DFT results

A (110) slab of InAs (indium monoarsenide) (about 11 Å thick, with Sb for the outermost As) was studied in PBE0@PBE, where its calculated band gap E_g equals 1.55 eV.